{"compound": "V₂ScO₄", "space_group": "Cmmm", "method": "r²SCAN", "volume [Å³/atom]": 10.7}
{"compound": "TiGe2", "space_group": "Cmcm", "method": "PBEsol", "modulus of rigidity [GPa]": 82, "tensile modulus [GPa]": 199}
{"compound": "Ti₄Hf₄C₅As₂", "space_group": "Pmma", "method": "r²SCAN", "magnetic moment per atom [Bohr magnetons per atom]": 0.00}
{"compound": "Ir₂MnW", "space_group": "Pmma", "method": "r²SCAN", "rms Fermi velocity [10⁵ m/s]": 3.18, "unscreened plasma frequency along a [eV]": 3.70, "plasma frequency along the b axis [eV]": 4.35, "Drude plasma frequency for E ∥ c [eV]": 2.32}